Simulation summary

Within HSE06 on r²SCAN geometries, a Ga atom (bonded to 4 O; 2.68 Å from the defect) at an O vacancy holding one H (charge +1; as H on metal; the missing O was bonded to 3 In and 1 Ga; nearest metals In at 2.3 Å, In at 2.4 Å, Ga at 2.4 Å, In at 2.5 Å and Ga at 2.8 Å) in amorphous In-Ga-Zn oxide (In:Ga:Zn = 2:3:1) (remark: such values missed their lab check; a learned potential made the glass) is found to have a quadrupole coupling C_Q of ⁷¹Ga of -17.5 MHz. Within HSE06 on r²SCAN geometries, a Ga atom (bonded to 4 O at 1.82 to 1.89 Å) (the higher in coupling of 2 such) in a-In–Ga–Zn–O with cation ratio In:Ga:Zn = 4:1:1 (quenched sample no. 7, free of defects) (remark: such values missed their lab check; a learned potential made the glass) is found to have a quadrupole coupling C_Q of ⁷¹Ga of 13.5 MHz. A Ga atom (bonded to 4 O; 3.33 Å from the defect) at an O vacancy holding one H (charge -1; as H on metal; the missing O was bonded to 2 In and 1 Zn; nearest metals In at 1.5 Å, In at 1.8 Å, Zn at 2.1 Å, Ga at 3.3 Å and Zn at 3.5 Å) in amorphous InGaZnO4 of low density (5.24 g/cm³) was studied in HSE06 on r²SCAN geometries (remark: such values missed their lab check; a learned potential made the glass; it may ionize in a larger cell; metals trap two of the electrons, and in HSE06 such forms are almost never as stable as charge +1), where its quadrupole coupling C_Q of ⁷¹Ga equals 26.7 MHz. Within HSE06 on r²SCAN geometries, a Ga atom (bonded to 4 O; 3.83 Å from the defect) at an O vacancy with one H 2.8 Å away (charge -1; as H on metal; the missing O was bonded to 1 Ga and 2 Zn; the metals nearest to the vacant site are Zn at 1.5 Å, Ga at 1.6 Å, Zn at 1.9 Å, Zn at 3.2 Å and Zn at 3.5 Å) in a-Ga-Zn-O (cation ratio Ga:Zn = 1:5) (remark: such values missed their lab check; a learned potential made the glass; metals trap two of the electrons, and in HSE06 such forms are almost never as stable as charge +1) is found to have a quadrupole coupling C_Q of ⁷¹Ga of 16.7 MHz. Within LAK on r²SCAN geometries, a Ga atom (with a share of the trapped electrons; neighbours O at 1.97, 1.97, 2.04 and 2.08 Å; nearest metal Ga at 2.44 Å; 2.24 Å from the defect) at interstitial H (charge -1; as a hydroxyl; nearest metals Ga at 2.2 Å, Zn at 2.5 Å, Ga at 2.5 Å, Ga at 2.7 Å and Ga at 3.1 Å) in a-Ga-Zn-O (cation ratio Ga:Zn = 5:1) (remark: such values missed their lab check; a learned potential made the glass; metals trap two of the electrons; includes a lasting rearrangement of the glass) is found to have a quadrupole coupling C_Q of ⁷¹Ga of -24.6 MHz and a field-gradient asymmetry η of 0.71. Within r2SCAN, a Ga atom (bonded to 6 O; 4.00 Å from the defect) at an O vacancy holding one H (charge -1; as H on metal; the missing O was bonded to 3 Ga; nearest metals Ga at 1.7 Å, Ga at 1.7 Å, Ga at 2.0 Å, Ga at 3.3 Å and Ga at 3.3 Å) in glassy Ga2O3 (remark: such values missed their lab check; a learned potential made the glass; metals trap two of the electrons) is found to have a quadrupole coupling C_Q of ⁷¹Ga of 19.8 MHz and a field-gradient asymmetry η of 0.86. Within HSE06 on r²SCAN geometries, a Ga atom (bonded to 4 O; 3.99 Å from the defect) at interstitial H (charge +1; as a hydroxyl; nearest metals Ga at 2.4 Å, Zn at 2.6 Å, Zn at 2.6 Å, Ga at 2.6 Å and Zn at 2.7 Å) in a-Ga-Zn-O (cation ratio Ga:Zn = 1:1) (remark: such values missed their lab check; a learned potential made the glass) is found to have a quadrupole coupling C_Q of ⁷¹Ga of 23.4 MHz. Within HSE06 on r²SCAN geometries, a Ga atom (bonded to 4 O; to 5 O without the defect; 2.22 Å from the defect) at an O vacancy (charge +2; the missing O was bonded to 1 In and 2 Ga; nearest metals In at 1.9 Å, Ga at 2.2 Å, Ga at 2.7 Å, Ga at 3.4 Å and Ga at 3.5 Å) in a-In–Ga–Zn–O with cation ratio In:Ga:Zn = 3:2:1 (remark: such values missed their lab check; a learned potential made the glass; includes a lasting rearrangement of the glass) is found to have a quadrupole coupling C_Q of ⁷¹Ga of 19.8 MHz.